Calculated properties

Q: What does rev-vdW-DF2 give for an ordered monolayer of the carboxylic acid C12H24O2 (R-COOH → RCOO* + ½ H2, R = undecyl) on clean Co(0001) (4.76 molecules per square nanometre, with 1 in the computational cell) (remark: not checked against measurements)?
A: The reaction energy per molecule (from the uncoated surface and the gas, negative if favourable) is -1.90 eV, the reaction energy per area (from the uncoated surface and the gas, negative if favourable) is -9.1 eV/nm² and the work function of the uncoated surface is 5.23 eV.

Task: estimate the rev-vdW-DF2 result for an ordered monolayer of the alcohol C10H5F17O (R-OH → RO* + H*, R = 1H,1H,2H,2H-perfluorodecyl, H* on a surface anion) on clean alpha-Al2O3 (0001) (2.04 molecules per square nanometre, with 2 in the computational cell) (remark: not checked against measurements; a surface atom has sunk, which raises the work function, and another form may be as low).
Answer: reaction energy per molecule (from the uncoated surface and the gas, negative if favourable) -2.89 eV and reaction energy per area (from the uncoated surface and the gas, negative if favourable) -5.9 eV/nm²

Q: What does optB88-vdW on rev-vdW-DF2 geometries give for an ordered monolayer of the thiol C4H10S (R-SH → RS* + ½ H2, R = butyl) on clean Mo(110) (4.09 molecules per square nanometre, with 2 in the computational cell) (remark: not checked against measurements)?
A: The reaction energy per molecule (from the uncoated surface and the gas, negative if favourable) is -2.78 eV.

Task: estimate the BEEF-vdW on rev-vdW-DF2 geometries result for an ordered monolayer of the alkene C8H8 (Si-H* + R-CH=CH2 → Si-CH2CH2R*, R = phenyl) on (111) face of Si with one Si–H bond per top-layer atom (3.13 molecules per square nanometre, with 2 in the computational cell) (remark: not checked against measurements).
Answer: reaction energy per molecule (from the uncoated surface and the gas, negative if favourable) -1.36 eV

Task: estimate the rev-vdW-DF2 result for an ordered monolayer of the carboxylic acid C19H38O2 (R-COOH → RCOO* + H*, R = octadecyl, H* on a surface anion) on TiO2(101) (anatase, clean surface) (5.17 molecules per square nanometre, with 2 in the computational cell) (remark: not checked against measurements).
Answer: reaction energy per molecule (from the uncoated surface and the gas, negative if favourable) -2.66 eV and reaction energy per area (from the uncoated surface and the gas, negative if favourable) -13.8 eV/nm²

Q: What does BEEF-vdW on rev-vdW-DF2 geometries give for an ordered monolayer of the phosphonic acid C12H24F3O3P (R-PO(OH)2 → RPO3H* + ½ H2, R = 12,12,12-trifluorododecyl) on clean Cu(111) (3.64 molecules per square nanometre, with 1 in the computational cell) (remark: not checked against measurements)?
A: The reaction energy per molecule (from the uncoated surface and the gas, negative if favourable) is -1.54 eV and the work function of the uncoated surface is 4.99 eV.

Q: What does rev-vdW-DF2 give for an ordered monolayer of the phosphonic acid C12H27O3P (R-PO(OH)2 → RPO3H* + ½ H2, R = dodecyl) on clean W(110) (4.72 molecules per square nanometre, with 1 in the computational cell) (remark: not checked against measurements)?
A: The reaction energy per molecule (from the uncoated surface and the gas, negative if favourable) is -3.81 eV, the reaction energy per area (from the uncoated surface and the gas, negative if favourable) is -18.0 eV/nm² and the work function of the uncoated surface is 5.07 eV.

Task: estimate the BEEF-vdW on rev-vdW-DF2 geometries result for an ordered monolayer of the sulfonic acid C8H18O3S (R-SO3H → RSO3* + H*, R = octyl, H* on a surface anion) on unmodified HfO2(-111) in the monoclinic phase (4.58 molecules per square nanometre, with 2 in the computational cell) (remark: not checked against measurements).
Answer: reaction energy per molecule (from the uncoated surface and the gas, negative if favourable) -2.19 eV

Task: estimate the r²SCAN+rVV10 on rev-vdW-DF2 geometries result for an ordered monolayer of the sulfonic acid C10H5F17O3S (R-SO3H → RSO3* + H*, R = 1H,1H,2H,2H-perfluorodecyl, H* on a surface anion) on unmodified WO3(001) in the monoclinic phase (3.69 molecules per square nanometre, with 2 in the computational cell) (remark: not checked against measurements; protons moved, so the layer isn't quite the equation's product).
Answer: reaction energy per molecule (from the uncoated surface and the gas, negative if favourable) -2.34 eV

Task: estimate the rev-vdW-DF2 result for an ordered monolayer of the alcohol C4H10O (R-OH → RO* + H*, R = butyl, H* on a surface anion) on bare (111) surface of Cu2O (4.84 molecules per square nanometre, with 3 in the computational cell) (remark: not checked against measurements; a non-stoichiometric surface may be more stable; not every molecule is bonded to the surface; protons moved, so the layer isn't quite the equation's product; includes a rearrangement of the surface).
Answer: reaction energy per molecule (from the uncoated surface and the gas, negative if favourable) -1.28 eV and reaction energy per area (from the uncoated surface and the gas, negative if favourable) -6.2 eV/nm²

Q: What does BEEF-vdW on rev-vdW-DF2 geometries give for an ordered monolayer of the carboxylic acid C11H5F17O2 (R-COOH → RCOO* + ½ H2, R = 1H,1H,2H,2H-perfluorodecyl) on bare TiN(100) (2.8 molecules per nm², 1 per cell) (remark: not checked against measurements)?
A: The reaction energy per molecule (from the uncoated surface and the gas, negative if favourable) is -2.87 eV and the work function of the uncoated surface is 3.15 eV.